DFT results

transition-state theory on optB88-vdW//r2SCAN+rVV10 (no better than guessing on published processes) run on pristine NiAl(110) against an amorphous SiO2 surface carrying 4.1 OH groups per nm², initial uptake of MoCl5 with no inhibitor, precursor pressure of 10 Pa (remark: r2SCAN+rVV10 missed its lab check on sticking probabilities; first steps on ideal surfaces, not a film's selectivity; one patch of a glass that a learned potential made; the slab has a lower form; this approach missed its lab check on selectivity; uptake on NiAl(110) may be too high; uptake on SiO2 may be too low) finished: log₁₀ of the uptake selectivity ratio, NiAl(110) over SiO2, at 250 °C = 0.0, log₁₀ of the uptake selectivity ratio, NiAl(110) over SiO2, at 400 °C = 0.4, log₁₀ of the uptake selectivity ratio, NiAl(110) over SiO2, at 550 °C = 1.0